Computed values

- one added water molecule (whole or as two hydroxyls) in amorphous In-Ga oxide (In:Ga = 1:2), at a site beside a void where it rests at charge 0 as two hydroxyls, with O bonded to Ga at 1.85 Å, Ga at 1.87 Å, and O bonded to In at 2.18 Å, In at 2.22 Å, Ga at 2.25 Å: DFT-r2SCAN (remark: a learned potential made the glass; not checked against measurements, and a related check on crystals missed; one site in one model) dissociation energy ΔE_diss (intact molecule → two hydroxyls) -0.51 eV
- interstitial water molecule (undissociated or as an OH pair) in a-InGaZnO₄, at a site beside a void where it rests at charge 0 as two hydroxyls, with O bonded to In at 2.15 Å, In at 2.25 Å, Ga at 2.27 Å, and O bonded to Zn at 2.05 Å, Zn at 2.12 Å, In at 2.38 Å: DD-PBE0 (remark: a learned potential made the glass; not checked against measurements, and a related check on crystals missed; one site in one model) dissociation energy ΔE_diss (intact molecule → two hydroxyls) -0.20 eV
- one added water molecule (whole or as two hydroxyls) in amorphous In-Zn oxide (In:Zn = 1:1), at a site beside a void where it rests at charge 0 as two hydroxyls, with O bonded to Zn at 1.96 Å, In at 2.11 Å, and O bonded to In at 2.22 Å, In at 2.23 Å, In at 2.55 Å: DFT-HSE06 (remark: a learned potential made the glass; not checked against measurements, and a related check on crystals missed; one site in one model) dissociation energy ΔE_diss (intact molecule → two hydroxyls) -0.49 eV
- one added water molecule (whole or as two hydroxyls) in amorphous Ga-Zn oxide (Ga:Zn = 1:5), at a site beside a void where it rests at charge 0 as two hydroxyls, with O bonded to Zn at 1.95 Å, Zn at 1.96 Å, and O bonded to Zn at 2.02 Å, Ga at 2.05 Å, Zn at 2.06 Å: HISS (remark: a learned potential made the glass; not checked against measurements, and a related check on crystals missed; one site in one model) dissociation energy ΔE_diss (intact molecule → two hydroxyls) -1.23 eV
- one added water molecule (whole or as two hydroxyls) in amorphous In-Ga oxide (In:Ga = 1:1), at a site beside a void where it rests at charge 0 as two hydroxyls, with O bonded to Ga at 1.86 Å, In at 2.05 Å, and O bonded to In at 2.12 Å, In at 2.17 Å: HSE06 (relaxed in HSE06) (remark: a learned potential made the glass; not checked against measurements, and a related check on crystals missed; one site in one model; includes a lasting rearrangement of the glass) dissociation energy ΔE_diss (intact molecule → two hydroxyls) -0.56 eV
- one added water molecule (whole or as two hydroxyls) in amorphous In-Ga-Zn oxide (In:Ga:Zn = 4:2:3), at a site beside a void where it rests at charge 0 as two hydroxyls, with O bonded to In at 2.19 Å, In at 2.19 Å, Ga at 2.29 Å, and O bonded to In at 2.13 Å, In at 2.16 Å: DD-PBE0 (remark: a learned potential made the glass; not checked against measurements, and a related check on crystals missed; one site in one model) dissociation energy ΔE_diss (intact molecule → two hydroxyls) -0.23 eV
- one added water molecule (whole or as two hydroxyls) in amorphous In-Zn oxide (In:Zn = 1:2), at a site beside a void where it rests at charge 0 as two hydroxyls, with O bonded to Zn at 1.99 Å, In at 2.18 Å, In at 2.36 Å, and O bonded to In at 2.20 Å, In at 2.21 Å, Zn at 2.46 Å: HISS (remark: a learned potential made the glass; not checked against measurements, and a related check on crystals missed; one site in one model) dissociation energy ΔE_diss (intact molecule → two hydroxyls) -0.77 eV
- one added water molecule (whole or as two hydroxyls) in amorphous In-Zn oxide (In:Zn = 2:1), at a site beside a void where it rests at charge 0 as two hydroxyls, with O bonded to Zn at 1.94 Å, In at 2.24 Å, and O bonded to Zn at 2.10 Å, In at 2.21 Å, In at 2.25 Å: HISS (remark: a learned potential made the glass; not checked against measurements, and a related check on crystals missed; one site in one model; includes a lasting rearrangement of the glass) dissociation energy ΔE_diss (intact molecule → two hydroxyls) -1.55 eV
- one added water molecule (whole or as two hydroxyls) in amorphous In-Ga-Zn oxide (In:Ga:Zn = 5:1:6), at a site beside a void where it rests at charge 0 as two hydroxyls, with O bonded to Zn at 2.09 Å, In at 2.27 Å, In at 2.30 Å, and O bonded to Zn at 1.96 Å, Zn at 2.05 Å, Zn at 2.23 Å: DFT-HSE06 (remark: a learned potential made the glass; not checked against measurements, and a related check on crystals missed; one site in one model; includes a lasting rearrangement of the glass) dissociation energy ΔE_diss (intact molecule → two hydroxyls) -0.22 eV
- interstitial H2O (molecular or as 2 OH) in a-In-Ga-Zn-O with In:Ga:Zn = 1:3:2, at a site beside a void where it rests at charge 0 as two hydroxyls, with O bonded to Zn at 1.94 Å, In at 2.14 Å, Zn at 2.39 Å, and O bonded to Zn at 2.04 Å, In at 2.18 Å, In at 2.42 Å: HISS (remark: a learned potential made the glass; not checked against measurements, and a related check on crystals missed; one site in one model) dissociation energy ΔE_diss (intact molecule → two hydroxyls) -0.60 eV
- one added water molecule (whole or as two hydroxyls) in amorphous Ga-Zn oxide (Ga:Zn = 1:1), at a site beside a void where it rests at charge 0 as two hydroxyls, with O bonded to Zn at 1.96 Å, Zn at 2.02 Å, Zn at 2.14 Å, and O bonded to Zn at 1.95 Å, Zn at 1.99 Å, Zn at 2.35 Å: HSE06 (relaxed in HSE06) (remark: a learned potential made the glass; not checked against measurements, and a related check on crystals missed; one site in one model) dissociation energy ΔE_diss (intact molecule → two hydroxyls) -0.13 eV
- interstitial H2O (molecular or as 2 OH) in a-In-Ga-Zn-O with In:Ga:Zn = 2:1:2, averaged over sites lining the voids: DFT-r2SCAN (remark: a learned potential made the glass; not checked against measurements, and a related check on crystals missed) dissociation energy ΔE_diss (intact molecule → two hydroxyls) -0.22 eV